Computed values

Within DFT (PBEsol), rhombohedral Ta3Nb3Ge2 [#155] is found to have an electronic DOS in a window of about ±0.2 eV centered on the Fermi energy of 1.216 states/eV per atom.
Within DFT (LDA), Y2Ni8GaAl [Cmmm] (-0.5% biaxial strain in the (010) plane) is found to have an electronic DOS in a window of about ±0.4 eV centered on the Fermi energy of 0.654 states/eV per atom.